Computed values

At the r2SCAN level, ZnSnSe2 (space group P4/mmm) shows a density of 6.154 g/cm³, a mean distance to the nearest neighbour of 2.837 Å, a lattice constant a of 4.033 Å, a lattice constant c of 5.674 Å and a mean distance from the Zn site to its 6 nearest neighbours of 2.847 Å.
According to r2SCAN, In4Cu4Pd4Ti2ZrHf (space group I-42m) has a density of 9.534 g/cm³, a mean distance to the nearest neighbour of 2.744 Å, a lattice constant a of 6.398 Å, a lattice constant c of 12.80 Å and a mean distance from the In site to its first shell of neighbours of 2.889 Å.
According to r2SCAN, Cd2B2SiO7 (space group P-42_1m) has a density of 5.350 g/cm³, a mean distance to the nearest neighbour of 1.631 Å, a lattice constant a of 7.084 Å, a lattice constant c of 4.781 Å and a mean distance from the Cd site to its 8 nearest neighbours of 2.422 Å.
At the r2SCAN level, AgLuBaS2Te (space group Cmcm) shows a density of 6.062 g/cm³, a mean distance to the nearest neighbour of 2.715 Å, a lattice constant a of 4.134 Å, a lattice constant b of 14.75 Å, a lattice constant c of 11.00 Å and a mean distance from the Ag site to its 4 nearest neighbours of 2.620 Å.
At the PBEsol level, Co2LiSi (space group Fm-3m) shows a density of 6.436 g/cm³, a mean distance to the nearest neighbour of 2.340 Å, a lattice constant a of 5.404 Å and a mean distance from the Li site to its 8 nearest neighbours of 2.340 Å.
At the r2SCAN+rVV10 level, SnHfWS6 (space group P3m1) shows a density of 5.906 g/cm³, a mean distance to the nearest neighbour of 2.505 Å, a lattice constant a of 3.520 Å, a lattice constant c of 17.65 Å and a mean distance from the W site to its 6 nearest neighbours of 2.467 Å.
At the r2SCAN+D3(BJ) level, SnNbS4 (space group Pmmn) shows a density of 4.363 g/cm³, a mean distance to the nearest neighbour of 2.504 Å, a lattice constant a of 3.475 Å, a lattice constant b of 12.13 Å, a lattice constant c of 6.134 Å and a mean distance from the Nb site to its 6 nearest neighbours of 2.485 Å.
According to PBEsol, HfRbBr3 (space group P6_3/mmc) has a density of 5.547 g/cm³, a mean distance to the nearest neighbour of 2.907 Å, a lattice constant a of 7.856 Å and a mean distance from the Hf site to its 8 nearest neighbours of 2.762 Å.
At the r2SCAN level, HfSrSb (space group I4/mmm) shows a density of 7.333 g/cm³, a mean distance to the nearest neighbour of 3.123 Å, a lattice constant a of 4.454 Å, a lattice constant c of 17.71 Å and a mean distance from the Hf site to its 8 nearest neighbours of 3.093 Å.
According to r2SCAN, Bi4Mg2Sr3 (space group C2/m) has a density of 6.238 g/cm³, a mean distance to the nearest neighbour of 3.121 Å, a lattice constant a of 17.53 Å, a lattice constant b of 4.805 Å, a lattice constant c of 7.831 Å and a β of the conventional cell of 112.2 °.
According to r2SCAN, GaCs3F6 (space group I4/mmm) has a density of 4.607 g/cm³, a mean distance to the nearest neighbour of 2.218 Å, a lattice constant a of 6.439 Å, a lattice constant c of 10.13 Å and a mean distance from the Ga site to its 6 nearest neighbours of 1.917 Å.
According to HSE06+D3, C5H5N3Te (space group P-1) has a density of 2.218 g/cm³, a mean distance to the nearest neighbour of 1.207 Å, a lattice constant a of 6.360 Å, a lattice constant b of 6.654 Å, a lattice constant c of 8.493 Å and a mean distance from the Te site to its first shell of neighbours of 2.044 Å.
At the HSE06 level, CuAgPb2S2F2 (space group P-4m2) shows a density of 7.822 g/cm³, a mean distance to the nearest neighbour of 2.549 Å, a lattice constant a of 4.013 Å, a lattice constant c of 9.069 Å and a mean distance from the Pb site to its 4 nearest neighbours of 2.530 Å.
At the PBEsol level, NiCo5Ru4 (space group P-6m2) shows a density of 10.71 g/cm³, a mean distance to the nearest neighbour of 2.470 Å, a lattice constant a of 2.604 Å, a lattice constant c of 20.01 Å and a mean distance from the Ru site to its 12 nearest neighbours of 2.584 Å.
According to PBEsol, In2Fe5Si (space group Fmmm) (remark: not the ground state) has a density of 8.936 g/cm³, a mean distance to the nearest neighbour of 2.457 Å, a lattice constant a of 5.661 Å, a lattice constant b of 5.665 Å, a lattice constant c of 12.44 Å and a mean distance from the In site to its 14 nearest neighbours of 2.803 Å.
At the PBEsol level, Lu2PN2 (space group I4/mmm) shows a density of 8.942 g/cm³, a mean distance to the nearest neighbour of 2.377 Å, a lattice constant a of 3.449 Å, a lattice constant c of 12.76 Å and a mean distance from the Lu site to its 4 nearest neighbours of 2.212 Å.
According to r2SCAN, Al8Pt4IrAg (space group P2/m) has a density of 9.915 g/cm³, a mean distance to the nearest neighbour of 2.531 Å, a lattice constant a of 7.319 Å, a lattice constant b of 4.259 Å, a lattice constant c of 7.397 Å and a β of the conventional cell of 109.7 °.
According to HSE06, AlCdCl5 (space group Immm) has a density of 3.007 g/cm³, a mean distance to the nearest neighbour of 2.341 Å, a lattice constant a of 4.612 Å, a lattice constant b of 7.850 Å, a lattice constant c of 9.658 Å and a mean distance from the Cl site to its first shell of neighbours of 2.314 Å.
According to r2SCAN+D3(BJ), C18H14N2O2Se2 (space group P2_1/c) has a density of 1.955 g/cm³, a mean distance to the nearest neighbour of 1.208 Å, a lattice constant b of 10.11 Å, a lattice constant c of 18.95 Å, a β of the conventional cell of 90.77 ° and a mean distance from the Se site to its 2 nearest neighbours of 1.897 Å.
According to r2SCAN, Cd4ZnS3Se2 (space group R3m) has a density of 4.995 g/cm³, a mean distance to the nearest neighbour of 2.521 Å, a lattice constant a of 4.160 Å, a lattice constant c of 51.18 Å and a mean distance from the Zn site to its 4 nearest neighbours of 2.496 Å.
At the PBEsol level, Mn3Sn2S3Se2 (space group R3m) shows a density of 4.317 g/cm³, a mean distance to the nearest neighbour of 2.452 Å, a lattice constant a of 3.822 Å, a lattice constant c of 59.88 Å and a mean distance from the Mn site to its 4 nearest neighbours of 2.400 Å.
At the PBEsol level, WMgO4 (space group I4_1/a) shows a density of 6.970 g/cm³, a mean distance to the nearest neighbour of 1.879 Å, a lattice constant a of 4.951 Å, a lattice constant c of 10.58 Å and a mean distance from the Mg site to its 8 nearest neighbours of 2.243 Å. As measured, WMgO4 (P2/c) has a density of 6.89 g/cm³.
At the PBEsol level, Li2BaGeS4 (space group P-42_1m) shows a density of 3.098 g/cm³, a mean distance to the nearest neighbour of 2.465 Å, a lattice constant a of 5.887 Å and a lattice constant c of 10.89 Å. In experiments on Li2BaGeS4 (tetragonal, I-42m), the density is 3.303 g/cm³ (calculated from X-ray cell).
At the PBEsol level, cubic perovskite ScLaO3 (space group Pm-3m) shows a density of 5.888 g/cm³, a mean distance to the nearest neighbour of 2.181 Å, a lattice constant a of 4.029 Å and a mean distance from the Sc site to its 6 nearest neighbours of 2.014 Å. Experiment gives ScLaO3 (perovskite, Pnma) a density of 5.786 g/cm³ (from unit-cell volume).